Calculated properties

rev-vdW-DF2//r2SCAN+rVV10 gives the reaction SiH3Cl(g) → SiH3* + Cl* (dissociative adsorption) at two neighbouring top atoms (bare Si and bare Si) on H-covered Si(111) surface, apart from the reacting sites (1.15 nm² cell) (remark: r2SCAN+rVV10 missed its lab check on barriers) a ΔE‡ (from the adsorbed state) of -0.01 eV, a relative energy of the transition state (zero = separated reactants) of -0.31 eV, a reverse reaction barrier of 2.34 eV and an overall energy barrier (largest rise from any state to a later one) of 0.00 eV.

HSE06-D3(BJ)//r2SCAN+rVV10 predicts that the etch step (*O)2SiF2 + HBr(g) → (*O)SiBrF2 + *OH (HBr breaking the Si-O back bond) on α-quartz SiO2(0001) with 9.7 geminal silanols per nm² (1.44 nm² cell) (remark: r2SCAN+rVV10 missed its lab check on barriers) has a barrier height ΔE‡ above the adsorbed pre-reaction complex of 1.77 eV, a transition state energy E$_{TS}$ referenced to the free reactants of 1.24 eV and an activation energy of the reverse reaction of 0.58 eV.